First-principles data

DFT (r2SCAN) gives orthorhombic BeEu3O5 in Pnma, No. 62 an absorption cross section per unit volume of a small sphere in water from 400 to 700 nm of 1.5 μm²/μm³ and an absorption cross section per unit volume of a small sphere in water from 700 to 1350 nm of 1.1 μm²/μm³. DFT (r2SCAN) gives orthorhombic InZrMg in Amm2, No. 38 an absorption cross section per unit volume of a small sphere in water from 400 to 700 nm of 14 μm²/μm³ and an absorption cross section per unit volume of a small sphere in water from 700 to 1350 nm of 6.4 μm²/μm³. DFT (r2SCAN) predicts that cubic VNb3 in Fm-3m, No. 225 has an absorption cross section per unit volume of a small sphere in water from 400 to 700 nm of 12 μm²/μm³ and an absorption cross section per unit volume of a small sphere in water from 700 to 1350 nm of 3.9 μm²/μm³. DFT (r2SCAN) gives hexagonal AuBaGe in P63/mmc, No. 194 an absorption cross section per unit volume of a small sphere in water from 400 to 700 nm of 29 μm²/μm³ and an absorption cross section per unit volume of a small sphere in water from 700 to 1350 nm of 5.4 μm²/μm³. DFT (r2SCAN) predicts that hexagonal AuY4C2Sb in P-6m2, No. 187 has an absorption cross section per unit volume of a small sphere in water from 400 to 700 nm of 18 μm²/μm³ and an absorption cross section per unit volume of a small sphere in water from 700 to 1350 nm of 7.1 μm²/μm³. DFT (r2SCAN) predicts that YbCuAl2 in R-3m has an absorption cross section per unit volume of a small sphere in water from 400 to 700 nm of 18 μm²/μm³ and an absorption cross section per unit volume of a small sphere in water from 700 to 1350 nm of 4.3 μm²/μm³. DFT (r2SCAN) gives tetragonal ZnLa2Sr in P4/mmm, No. 123 an absorption cross section per unit volume of a small sphere in water from 400 to 700 nm of 27 μm²/μm³ and an absorption cross section per unit volume of a small sphere in water from 700 to 1350 nm of 5.7 μm²/μm³. DFT (r2SCAN) predicts that Y4AgAu2 in R-3m has an absorption cross section per unit volume of a small sphere in water from 400 to 700 nm of 33 μm²/μm³ and an absorption cross section per unit volume of a small sphere in water from 700 to 1350 nm of 6.8 μm²/μm³. DFT (r2SCAN) gives trigonal Ga3Rh2 in P-3m1, No. 164 an absorption cross section per unit volume of a small sphere in water from 400 to 700 nm of 22 μm²/μm³ and an absorption cross section per unit volume of a small sphere in water from 700 to 1350 nm of 8.5 μm²/μm³. r2SCAN+rVV10 predicts that tetragonal PdBaSb in I41md, No. 109 has an absorption cross section per unit volume of a small sphere in water from 400 to 700 nm of 22 μm²/μm³ and an absorption cross section per unit volume of a small sphere in water from 700 to 1350 nm of 10 μm²/μm³. DFT (r2SCAN) predicts that monoclinic Sc6TeSe5 in C2/m, No. 12 has an absorption cross section per unit volume of a small sphere in water from 400 to 700 nm of 31 μm²/μm³ and an absorption cross section per unit volume of a small sphere in water from 700 to 1350 nm of 11 μm²/μm³. DFT (r2SCAN) gives rhombohedral AlAgCu2Y4 in R-3m, No. 166 an absorption cross section per unit volume of a small sphere in water from 400 to 700 nm of 21 μm²/μm³ and an absorption cross section per unit volume of a small sphere in water from 700 to 1350 nm of 8.8 μm²/μm³. r2SCAN+rVV10 gives orthorhombic Bi3In5 in Cmmm, No. 65 an absorption cross section per unit volume of a small sphere in water from 400 to 700 nm of 6.1 μm²/μm³ and an absorption cross section per unit volume of a small sphere in water from 700 to 1350 nm of 1.5 μm²/μm³. DFT (r2SCAN) predicts that orthorhombic Cu2Pt3Mg in Cmmm, No. 65 has an absorption cross section per unit volume of a small sphere in water from 400 to 700 nm of 18 μm²/μm³ and an absorption cross section per unit volume of a small sphere in water from 700 to 1350 nm of 4.7 μm²/μm³. DFT (r2SCAN) gives cubic Pd4YGe12 in Im-3, No. 204 an absorption cross section per unit volume of a small sphere in water from 400 to 700 nm of 11 μm²/μm³ and an absorption cross section per unit volume of a small sphere in water from 700 to 1350 nm of 4.3 μm²/μm³. DFT (r2SCAN) gives hexagonal PbCuHo in P63/mmc, No. 194 an absorption cross section per unit volume of a small sphere in water from 400 to 700 nm of 17 μm²/μm³ and an absorption cross section per unit volume of a small sphere in water from 700 to 1350 nm of 4.3 μm²/μm³. DFT (r2SCAN) predicts that tetragonal ordered MgHf0.5Ti0.5Rh2 in P4/mmm, No. 123 has an absorption cross section per unit volume of a small sphere in water from 400 to 700 nm of 15 μm²/μm³ and an absorption cross section per unit volume of a small sphere in water from 700 to 1350 nm of 5.0 μm²/μm³. DFT (r2SCAN) gives Ba2Au7Sn in P-4m2 an absorption cross section per unit volume of a small sphere in water from 400 to 700 nm of 27 μm²/μm³ and an absorption cross section per unit volume of a small sphere in water from 700 to 1350 nm of 5.8 μm²/μm³. DFT (r2SCAN) predicts that orthorhombic Ga6Sr5 in Cmmm, No. 65 has an absorption cross section per unit volume of a small sphere in water from 400 to 700 nm of 21 μm²/μm³ and an absorption cross section per unit volume of a small sphere in water from 700 to 1350 nm of 7.0 μm²/μm³. DFT (r2SCAN) gives monoclinic GaMg3Ca in P21/m, No. 11 an absorption cross section per unit volume of a small sphere in water from 400 to 700 nm of 14 μm²/μm³ and an absorption cross section per unit volume of a small sphere in water from 700 to 1350 nm of 5.3 μm²/μm³. DFT (r2SCAN) gives tetragonal GaPt5Si in P4/mmm, No. 123 an absorption cross section per unit volume of a small sphere in water from 400 to 700 nm of 11 μm²/μm³ and an absorption cross section per unit volume of a small sphere in water from 700 to 1350 nm of 3.3 μm²/μm³. DFT (r2SCAN) gives tetragonal Ga3Mn4V in P4/mmm, No. 123 an absorption cross section per unit volume of a small sphere in water from 400 to 700 nm of 14 μm²/μm³ and an absorption cross section per unit volume of a small sphere in water from 700 to 1350 nm of 5.1 μm²/μm³. r2SCAN+rVV10 predicts that tetragonal Bi3Ba6O2 in I4/mmm, No. 139 has an absorption cross section per unit volume of a small sphere in water from 400 to 700 nm of 7.8 μm²/μm³ and an absorption cross section per unit volume of a small sphere in water from 700 to 1350 nm of 4.0 μm²/μm³. DFT (r2SCAN) predicts that Pd8AuP2 in C2/m has an absorption cross section per unit volume of a small sphere in water from 400 to 700 nm of 19 μm²/μm³ and an absorption cross section per unit volume of a small sphere in water from 700 to 1350 nm of 5.4 μm²/μm³. DFT (r2SCAN) gives La3Ni2Ru2P4 in P-3m1 an absorption cross section per unit volume of a small sphere in water from 400 to 700 nm of 17 μm²/μm³ and an absorption cross section per unit volume of a small sphere in water from 700 to 1350 nm of 8.1 μm²/μm³. DFT (r2SCAN) gives orthorhombic Al6Cu5Pt in Immm, No. 71 an absorption cross section per unit volume of a small sphere in water from 400 to 700 nm of 10 μm²/μm³ and an absorption cross section per unit volume of a small sphere in water from 700 to 1350 nm of 3.2 μm²/μm³. DFT (r2SCAN) gives Y3HfNi8 in R3m an absorption cross section per unit volume of a small sphere in water from 400 to 700 nm of 15 μm²/μm³ and an absorption cross section per unit volume of a small sphere in water from 700 to 1350 nm of 3.7 μm²/μm³. DFT (r2SCAN) gives rhombohedral MgSc2C in R-3m, No. 166 an absorption cross section per unit volume of a small sphere in water from 400 to 700 nm of 25 μm²/μm³ and an absorption cross section per unit volume of a small sphere in water from 700 to 1350 nm of 7.6 μm²/μm³. DFT (r2SCAN) predicts that cubic FeMnZrHf in F-43m, No. 216 has an absorption cross section per unit volume of a small sphere in water from 400 to 700 nm of 17 μm²/μm³ and an absorption cross section per unit volume of a small sphere in water from 700 to 1350 nm of 8.0 μm²/μm³. DFT (r2SCAN) predicts that orthorhombic Cu5Pd4 in Immm, No. 71 has an absorption cross section per unit volume of a small sphere in water from 400 to 700 nm of 20 μm²/μm³ and an absorption cross section per unit volume of a small sphere in water from 700 to 1350 nm of 4.5 μm²/μm³. DFT (r2SCAN) gives hexagonal ordered ScGa1.5Al0.5 in P63/mmc, No. 194 an absorption cross section per unit volume of a small sphere in water from 400 to 700 nm of 10 μm²/μm³ and an absorption cross section per unit volume of a small sphere in water from 700 to 1350 nm of 4.6 μm²/μm³. DFT (r2SCAN) gives Hf3TiAs4 in P3m1 an absorption cross section per unit volume of a small sphere in water from 400 to 700 nm of 17 μm²/μm³ and an absorption cross section per unit volume of a small sphere in water from 700 to 1350 nm of 5.6 μm²/μm³.